Simulation summary

compound  theory  remark  titanium-oxygen distance in the activated complex (bond being broken) [Å]  ν‡ (magnitude of the imaginary frequency, fixed slab) [cm⁻¹]  net charge on the adsorbate at the saddle point (Bader partitioning) [e]  zero-point energy correction to the forward activation energy [eV]
reaction Ti(CH3C(CH3)O)* → Ti* + CH3C(CH3)O* on Si-terminated C54-TiSi2(111)  rev-vdW-DF2  the barrier may be too low, as DFT didn't follow the whole path  2.98  17  -0.11  -0.03